First-principles data

Sc4ZrV23Ge24 in C2
functional: r²SCAN
cell volume per atom: 15.3 A^3/atom

Sb4SiSe8 in F-43m
functional: DD-r2SCANH with spin-orbit coupling
calculated bandgap energy: 1.03 eV

LuTe3 in Cmcm
functional: optB86b-vdW
magnetic moment per atom: 0.00 μ_B/atom

CuZr3S in Cmcm, (110)-oriented surface
functional: r²SCAN
work function Φ: 3.32 eV

InP3O9 in P-1
functional: a search for surface states (r2SCAN)
remark: may differ on a face or cut of like energy
calculated surface E_g with a semi-local functional: 2.55 eV

SnCd2SiP4 in I-4, Ti atom occupying a Sn lattice site
functional: the study of a defect (r2SCAN, against HSE06's band edges)
energy of formation of the defect with the Fermi energy at the gap centre, in the growth limit that favours it: 1.24 eV
defect formation energy at mid-gap on the lowest-energy site under the most favorable growth conditions: 1.24 eV

Co2Si-type Ni2Ge, (100)-oriented surface
functional: RPBE
N adsorption energy (RPBE): 0.99 eV

cadmium dolomite (MgCdC2O6)
functional: r2SCAN+rVV10
compression modulus: 117 GPa